[r²SCAN] Y2Al3 (space group Fdd2): main component Vzz of the EFG tensor at Y = -1.30 ×10²¹ V/m², EFG asymmetry (Y) = 0.51
[r²SCAN] TaV3Mo6 (space group P-1): main component Vzz of the EFG tensor at Ta = 5.27 ×10²¹ V/m², EFG asymmetry (Ta) = 0.27, size of the Ta NMR quadrupolar coupling CQ = 404 MHz, highest Ta NQR frequency = 85.8 MHz
[r2SCAN+U] BiCu2O2(AsO4) (space group Pnma): main component Vzz of the EFG tensor at Bi = -40.9 ×10²¹ V/m², EFG asymmetry (Bi) = 0.09, size of the Bi NMR quadrupolar coupling CQ = 417 MHz, highest Bi NQR frequency = 69.5 MHz, main component Vzz of the EFG tensor at As = -7.10 ×10²¹ V/m², EFG asymmetry (As) = 0.78
[r2SCAN+rVV10] C10H14FN5O5 (space group P21): main component Vzz of the EFG tensor at F = 28.4 ×10²¹ V/m², EFG asymmetry (F) = 0.01
[r²SCAN] Cr6AlGe (space group Pm-3): main component Vzz of the EFG tensor at Cr = -2.61 ×10²¹ V/m², EFG asymmetry (Cr) = 0.47, size of the Cr NMR quadrupolar coupling CQ = 9.46 MHz, highest Cr NQR frequency = 4.90 MHz, main component Vzz of the EFG tensor at Al = -0.04 ×10²¹ V/m², main component Vzz of the EFG tensor at Ge = 0.72 ×10²¹ V/m²
[r²SCAN] Zr2Cr3Ir (space group Cmcm): main component Vzz of the EFG tensor at Zr = -1.71 ×10²¹ V/m², EFG asymmetry (Zr) = 0.17, size of the Zr NMR quadrupolar coupling CQ = 7.26 MHz, highest Zr NQR frequency = 2.16 MHz
[r²SCAN] LaAg5Cl8 (space group I-4): main component Vzz of the EFG tensor at La = 8.37 ×10²¹ V/m², EFG asymmetry (La) = 0.00, size of the La NMR quadrupolar coupling CQ = 41.7 MHz, highest La NQR frequency = 8.94 MHz
[r²SCAN] MgInRhO4 (space group P4122): main component Vzz of the EFG tensor at Mg = -0.043 ×10²¹ V/m², EFG asymmetry (Mg) = 0.39, size of the Mg NMR quadrupolar coupling CQ = 0.208 MHz, highest Mg NQR frequency = 0.061 MHz, main component Vzz of the EFG tensor at In = -3.20 ×10²¹ V/m², EFG asymmetry (In) = 0.42
[r2SCAN+rVV10] C14H11BrN2O4 (space group P-1): main component Vzz of the EFG tensor at Br = 74.3 ×10²¹ V/m², EFG asymmetry (Br) = 0.16, size of the Br NMR quadrupolar coupling CQ = 555 MHz, highest Br NQR frequency = 279 MHz
[r²SCAN] YPdCuGe2 (space group I-4m2): main component Vzz of the EFG tensor at Cu = 0.44 ×10²¹ V/m², EFG asymmetry (Cu) = 0.00, size of the Cu NMR quadrupolar coupling CQ = 2.35 MHz, highest Cu NQR frequency = 1.17 MHz, main component Vzz of the EFG tensor at Ge = 4.50 ×10²¹ V/m², EFG asymmetry (Ge) = 0.18
[r2SCAN+rVV10] AuAlS2 (space group Pccm): main component Vzz of the EFG tensor at Al = -1.30 ×10²¹ V/m², EFG asymmetry (Al) = 0.47, size of the Al NMR quadrupolar coupling CQ = 4.59 MHz, highest Al NQR frequency = 1.32 MHz, main component Vzz of the EFG tensor at S = 5.00 ×10²¹ V/m², EFG asymmetry (S) = 0.87
[r²SCAN] TiNb14In (space group P4/mmm): main component Vzz of the EFG tensor at Ti = -0.84 ×10²¹ V/m², EFG asymmetry (Ti) = 0.00, size of the Ti NMR quadrupolar coupling CQ = 5.01 MHz, highest Ti NQR frequency = 1.07 MHz, main component Vzz of the EFG tensor at In = -0.97 ×10²¹ V/m², EFG asymmetry (In) = 0.00
[r²SCAN] V3Ni2Rh3 (space group Immm): main component Vzz of the EFG tensor at Ni = 1.12 ×10²¹ V/m², EFG asymmetry (Ni) = 0.34, size of the Ni NMR quadrupolar coupling CQ = 4.40 MHz, highest Ni NQR frequency = 2.24 MHz
[r²SCAN] Mg3Ag3AuZn2 (space group P-62m): main component Vzz of the EFG tensor at Zn = 2.11 ×10²¹ V/m², EFG asymmetry (Zn) = 0.00, size of the Zn NMR quadrupolar coupling CQ = 6.24 MHz, highest Zn NQR frequency = 1.87 MHz
[r²SCAN] Ti3Zn2Ga4 (space group C2/m): main component Vzz of the EFG tensor at Zn = 2.85 ×10²¹ V/m², EFG asymmetry (Zn) = 0.04, size of the Zn NMR quadrupolar coupling CQ = 8.40 MHz, highest Zn NQR frequency = 2.52 MHz
[r²SCAN] CaAg2 (space group Imma): main component Vzz of the EFG tensor at Ca = 0.27 ×10²¹ V/m², EFG asymmetry (Ca) = 0.23, size of the Ca NMR quadrupolar coupling CQ = 0.264 MHz, highest Ca NQR frequency = 0.056 MHz, main component Vzz of the EFG tensor at Ag = 5.58 ×10²¹ V/m², EFG asymmetry (Ag) = 0.32